Simulation summary

CeF₆Tl (space group Fm-3m, #225); r²SCAN; total magnetic moment per atom 0.12 Bohr magnetons per atom
CoGaHfIr (space group F-43m, #216); r²SCAN; imaginary dielectric function ε_2 (interband only) at 0.5 eV 32; imaginary dielectric function ε_2 (interband only) at 0.75 eV 30; imaginary dielectric function ε_2 (interband only) at 1 eV 13; imaginary dielectric function ε_2 (interband only) at 1.25 eV 9.5; imaginary dielectric function ε_2 (interband only) at 1.5 eV 14; imaginary dielectric function ε_2 (interband only) at 2 eV 12
Tl(IO3)3 (space group R-3); r2SCAN+rVV10 shifted to the HSE06 gap; photon energy hν at the 1 per micron onset of direct absorption 3.62 eV; calculated blueshift of the absorption onset from the bandgap 0.05 eV; photon energy hν at the 10 per micron onset of direct absorption 4.00 eV; direct absorption coefficient at 589 nm 0.00 per μm; limiting efficiency of a 0.5-micrometre-thick solar cell based on the direct absorption spectrum 0.8 %
AgScSrTe₃ (space group C2/m, #12); r2SCAN+rVV10 shifted to the HSE06 gap; calculated blueshift of the absorption onset from the bandgap 0.70 eV; photon energy hν at the 10 per micron onset of direct absorption 2.14 eV; direct absorption coefficient at 589 nm 9.0 per μm; limiting efficiency of a 0.5-micrometre-thick solar cell based on the direct absorption spectrum 15.5 %
NiScSi₂ (space group Immm, #71); r²SCAN; EFG tensor eigenvalue V_zz for Ni -1.26 ×10²¹ V/m²; EFG asymmetry parameter η at the Ni site 0.95; Ni quadrupolar coupling magnitude 4.95 MHz; position of the highest-frequency peak in the nickel NQR spectrum 2.83 MHz
In₂Sc₃Zr₃ (space group Pmmm, #47); r²SCAN; 11 component of the elastic stiffness tensor in Voigt notation 117 GPa; 12 component of the elastic stiffness tensor in Voigt notation 56.7 GPa; 13 component of the elastic stiffness tensor in Voigt notation 57.6 GPa; 22 component of the elastic stiffness tensor in Voigt notation 115 GPa; 23 component of the elastic stiffness tensor in Voigt notation 59.9 GPa; 33 component of the elastic stiffness tensor in Voigt notation 121 GPa
GeIr₂Mg₂ (space group C2/c, #15); r²SCAN; imaginary dielectric function ε_2 (interband only) at 0.5 eV 45; imaginary dielectric function ε_2 (interband only) at 0.75 eV 41; imaginary dielectric function ε_2 (interband only) at 1 eV 37; imaginary dielectric function ε_2 (interband only) at 1.25 eV 27; imaginary dielectric function ε_2 (interband only) at 1.5 eV 20; imaginary dielectric function ε_2 (interband only) at 2 eV 15
CuVCl4 (space group P2/m); r2SCAN+U+rVV10; calculated band gap 0.00 eV
VW2Ir9 (space group P4/mmm); r²SCAN; formation energy from the elements -0.38 eV atom⁻¹
Li2CuTaSe4 (space group P-42m); r2SCAN+rVV10; per-atom electron population of the occupied Cu(3d) states 9.7; DOS-weighted average of E − E_VBM over occupied Cu 3d states -1.70 eV; per-atom electron population of the occupied Ta(5d) states 3.9; per-atom electron population of the occupied Se(4p) states 4.7; DOS-weighted average of E − E_VBM over occupied Se 4p states -2.26 eV
Ga₃Ir₂NiZr₃ (space group P-62m, #189); r²SCAN; average Bader charge of Zr 1.68 e; average Bader charge of Ni -0.87 e; average Bader charge of Ir -1.91 e; average Bader charge of Ga -0.12 e
BrH₂I₃U₂ (space group P3m1, #156); r2SCAN+rVV10; effective DOS N_v (T = 300 K) 4.4e+20 cm⁻³; valence-band separation E_v1 − E_v2 within the VBM spin channel 0.08 eV; energy offset to the valence-band maximum of the other spin channel 0.00 eV
AgF₆GaK (space group C2, #5); r²SCAN; per-atom electron population of the occupied K(3p) states 6.0; DOS-weighted average of E − E_VBM over occupied K 3p states -10.36 eV; per-atom electron population of the occupied Ag(4d) states 9.3; DOS-weighted average of E − E_VBM over occupied Ag 4d states -2.34 eV; per-atom electron population of the occupied Ga(4s) states 0.4; DOS-weighted average of E − E_VBM over occupied Ga 4s states -6.14 eV
Al₄LaPd₂Ru (space group R-3m, #166); r²SCAN; plasma frequency ω_p 4.02 eV; root-mean-square Fermi velocity 4.96 ×10⁵ m/s; figure of merit ρ_0λ 16.8 ×10⁻¹⁶ Ω m²; minimum plasma frequency 2.30 eV; maximum plasma energy ħω_p 4.65 eV; resistivity × MFP along the best axis 12.9 ×10⁻¹⁶ Ω m²
AgCuIn₂Te₄ (space group I-42m, #121); r2SCAN+rVV10; B/G 2.82; longitudinal sound velocity 3.46 km s⁻¹; transverse sound velocity 1.70 km s⁻¹; average sound velocity 1.91 km s⁻¹; T_Debye 180 K; minimum lattice thermal conductivity 0.38 W m-1 K-1
GaIn₃ (space group P4/mmm, #123); r²SCAN; N(E_F) 0.44 per eV per atom